compound; theory; remark; log10 k∞ (s⁻¹) at 200 °C; log10 k∞ (s⁻¹) at 300 °C; log10 k∞ (s⁻¹) at 400 °C
gas-phase reaction Mo(OMe)5 → MoH(OMe)4 + HCHO; transition-state theory on ωB97M-V//PBE0-D3(BJ); "not checked against measurements; the saddle lies below the separated products"; -7.4; -3.8; -1.3
the gas-phase reaction Li(NEt2) → LiH + EtN=CHMe; transition-state theory on r2SCAN-D4//PBE0-D3(BJ); "not checked against measurements; the saddle lies below the separated products"; 2.3; 5.1; 7.0